Simulation summary

Mo7Ag (space group C2/m) was studied in EAM (force field), where its lowest optical phonon at the zone centre (negative if imaginary) equals 128.4 cm⁻¹.

WC-type ZrTe (biaxially strained by +0.75% in the (0001) plane) was studied in revPBE (remark: doubtful), where its density of states within about 0.2 eV of the Fermi level equals 0.172 states/eV per atom.